Calculated properties

compound & space group & functional & remark & total-energy difference E − E_Ibam [meV atom⁻¹] \\
\hline
CdI2-type SiS2 & P-3m1 & PBE+D3(BJ) & - & 21.62 \\
zinc metasilicate ilmenite & - & DFT (LDA) & - & -43.45 \\
beryllium chloride & Fm-3m & rSCAN & doubtful: it includes the strain energy of another functional's geometry & 1137 \\
SiSe2 & P21/c & DFT (LDA) & - & -18.06 \\